Calculated properties

O-site vacancy in a low-density amorphous InGaZnO₄ model (5.24 g/cm³), averaged over 5 sites, each O site surrounded by 2 Ga + 1 Zn, Fermi level at the conduction band minimum, referenced to ½O₂ by HSE (remark: a learned potential made the glass; not checked against measurements) => defect formation energy, q = +2 3.86 eV
Mo(CH₂CHCH₂)₂ adsorbed on the Mo (110) facet by rev-vdW-DF2 (remark: this method missed its lab check) => formation energy, ΔE_form, using solid Mo, CH₄ gas and H₂ gas as references 3.16 eV
SiHN(CH3)2 adsorbed on Si-terminated hexagonal MoSi2(10-11) by rev-vdW-DF2 (remark: this method missed its lab check) => formation energy with CH₄(g), NH₃(g), SiH₄(g) and H₂(g) as reference species -0.04 eV
peroxide O-O dimer (self-trapped holes, defect charge +2) in amorphous In-Zn-O (1:1 In:Zn), on atoms within a few Å of an O site at the top of the valence band, originally bonded to Zn at 1.95 Å, Zn at 1.97 Å, Zn at 2.16 Å, In at 2.17 Å, Fermi level at the conduction band minimum, against the perfect film by r²SCAN (remark: a learned potential made the glass; not checked against measurements, and a related check on crystals missed; one site in one model) => defect formation energy, q = +2 1.59 eV